Simulation summary

uncovered Cu(111) compared with a NH2/NH3 (3:1)-terminated AlN(0001) surface, one group per top Al atom, initial uptake of bis(cyclopentadienyl)dimethylhafnium with no inhibitor, precursor at 10 Pa by transition-state theory on optB88-vdW//r2SCAN+rVV10 (no better than guessing on published processes) (remark: r2SCAN+rVV10 missed its lab check on sticking probabilities; first steps on ideal surfaces, not a film's selectivity; the limits are for a further step that takes 1 s or no time; this approach missed its lab check on selectivity; uptake on AlN is rough; uptake on Cu(111) may be too high) => lower bound on the base-10 logarithm of the uptake rate on Cu(111) relative to AlN at 150 °C 11.5, lower bound on the base-10 logarithm of the uptake rate on Cu(111) relative to AlN at 250 °C 9.0, lower bound on the base-10 logarithm of the uptake rate on Cu(111) relative to AlN at 350 °C 7.5, upper end of the range of log10(rate on Cu(111) / rate on AlN) for uptake at 150 °C 17.2, upper end of the range of log10(rate on Cu(111) / rate on AlN) for uptake at 250 °C 13.8, upper end of the range of log10(rate on Cu(111) / rate on AlN) for uptake at 350 °C 11.5
zinc blende AlP, N_P by DD-RSH-CAM => only stable charge state 0.00 e
N(CH3)2 loss from AlH2(N(CH3)2)* to give AlH2* + N(CH3)2* on RuAl(100) (Al-terminated) by r2SCAN+rVV10//rev-vdW-DF2 (remark: this method puts whole depositions too far uphill) => reaction energy with each species adsorbed separately 1.00 eV
isolated system of one neutral nitrogen atom and one neutral bromine atom, lowest electronic state found, relative to the separate atoms by scalar-relativistic ωB97M-V (remark: not checked against measurements) => pair potential V(r) at r = 0.125 Å 11491.6 eV, pair potential V(r) at r = 0.15 Å 8271.2 eV, pair potential V(r) at r = 0.2 Å 4751.4 eV, pair potential V(r) at r = 0.25 Å 3046.8 eV, pair potential V(r) at r = 0.3 Å 2066.6 eV, pair potential V(r) at r = 0.35 Å 1413.8 eV
YF3 (010), reaction Y(acac)* + 2 F* → Y vacancy + YF2(acac)(g) at a top Y atom (originally bonded to 8 F), 1.66 nm² cell by rev-vdW-DF2//r2SCAN+rVV10 (remark: not checked against measurements) => etch product desorption energy 4.83 eV
initially bare bixbyite In2O3(111), after replacing 1.7 O per nm² by S, reaction O(surface) + H2S(g) → S(surface) + H2O(g), 1.78 nm² cell by RPA@PBEsol//r2SCAN+rVV10 (remark: not checked against measurements) => average ΔE of reaction over the coverage range from zero to the present coverage -1.28 eV
gas-phase electron-impact dissociative ionization ScCl3 + e⁻ → Cl⁺ + ScCl2 + 2e⁻ by B2GP-PLYP-D3(BJ)//ωB97X-D3(BJ) (remark: not checked against measurements) => thermochemical onset at 0 K 18.19 eV
hcp Ru (11-21)[1-100] symmetric tilt grain boundary containing Ag, one solute atom per 0.84 nm² by RPBE (remark: only its sign in r2SCAN was checked against measurements) => change in ideal work of separation per segregant atom, Rice-Wang thermodynamic model, segregant remaining at its as-fractured site (negative if embrittling) -2.01 eV
tetragonal (P42/nmc) ZrO2 with Ba on 3.12% of the cation sites and compensating vacancies on 1.56% of the O sites, clamped to the polar phase's (001) plane at -3% biaxial strain, in its own lowest orientation, one quasi-random Zr31BaO63 cell by r2SCAN (remark: the same calculation in r2SCAN+rVV10 missed its lab check; functionals disagree widely) => εr^S (static, mean) 69.9, static εzz at fixed strain (z along both the film normal and the fourfold axis) 20.6, lowest principal low-frequency permittivity at constant strain, electronic plus ionic 20.4, intermediate principal static dielectric constant at constant strain 68.0, greatest principal value of the static relative permittivity tensor at zero strain change 121.3
cubic SiC (F-43m, #216), in shear on (111) along [1-10], other stresses relaxed by RPBE => true (Cauchy) shear stress when sheared by 21% 25.4 GPa, true (Cauchy) shear stress when sheared by 24.5% 27.6 GPa, true (Cauchy) shear stress when sheared by 28% 29.2 GPa, true (Cauchy) shear stress when sheared by 31.5% 30.1 GPa, true (Cauchy) shear stress when sheared by 35% 30.6 GPa, true (Cauchy) shear stress when sheared by 38.5% 30.1 GPa
gaseous AlHCl2, name: dichlorohydridoaluminium by ωB97M-V without VV10//ωB97X-D3(BJ) (remark: not checked against measurements) => mean static electronic polarisability 7.86 Å^3
fluorinated β-Ga2O3(010), with 11.6 F per nm², ligand transfer F* + HI → I* + HF, which hands I to a top Ga atom (originally bonded to 3 F and 2 O), 1.37 nm² cell by r2SCAN+rVV10 (remark: not checked against measurements; the ligand ends on another atom; the surface is metastable, as it has a lower form) => ΔEr from isolated reactants to desorbed products -0.55 eV, product desorption energy 0.79 eV